Simulation summary

Q: What does vdW-DF3-opt1 give for a neutral S-on-Sn antisite defect in Ba3SnS4 in Pmm2, #25 (32-atom cell, from the pure elements) (remark: doubtful: it includes the strain energy of another functional's geometry)?
A: The energy of formation is 0.58 eV.

Task: estimate the DFT (r2SCAN) result for the neutral vanadium vacancy in V2CrMn in Fm-3m, #225 (32-atom cell, from the pure elements).
Answer: energy of formation 4.73 eV